When Y$_2$RuO$_6$ [C2] is calculated with r2SCAN meta-GGA (remark: the magnetic order is undecided), the maximum atomic magnetic moment μ$_{max}$ is 1.05 Bohr magnetons, the μ_0M_s is 0.20 T, the magnitude of the spin polarisation of the Fermi-level density of states is 100 % and the energetic preference for ferromagnetism over the lowest-lying alternative ordering is 2 meV per magnetic atom.
We ran r2SCAN+rVV10 on CuNi$_4$Se$_5$ [C2/m] and found that its maximum atomic magnetic moment μ$_{max}$ is 1.14 Bohr magnetons, its μ_0M_s is 0.00 T and its magnitude of the spin polarisation of the Fermi-level density of states is 0.00 %.
When CeCoB$_4$ [Cmmm] is calculated with r2SCAN meta-GGA, the maximum atomic magnetic moment μ$_{max}$ is 1.21 Bohr magnetons, the μ_0M_s is 0.00 T, the magnitude of the spin polarisation of the Fermi-level density of states is 0.00 % and the energetic preference for ferromagnetism over the lowest-lying alternative ordering is -55 meV per magnetic atom.
When Cu$_3$VS$_3$ [P1] is calculated with r2SCAN+rVV10 (remark: the magnetic order is undecided), the maximum atomic magnetic moment μ$_{max}$ is 1.73 Bohr magnetons, the μ_0M_s is 0.10 T and the magnitude of the spin polarisation of the Fermi-level density of states is 47 %.